NiRu₂Y₄ (space group R-3m, no. 166) was studied in r²SCAN, where its ⟨V_Bader⟩(Y) equals 16.9 Å^3, its ⟨V_Bader⟩(Ni) equals 20.2 Å^3 and its ⟨V_Bader⟩(Ru) equals 33.0 Å^3.

InNaP₂Rb₂ (space group Ibam, no. 72) was studied in r2SCAN+rVV10, where its VBM-referenced center of mass of the occupied P 3p partial DOS equals -1.26 eV.